Simulation summary

HfTiIn intermetallic in No. 129 (constrained to the HfZrIn lattice) was studied in PBEsol (remark: without LO-TO splitting), where its maximum zone-center phonon frequency (no LO-TO splitting) equals 188 cm^-1.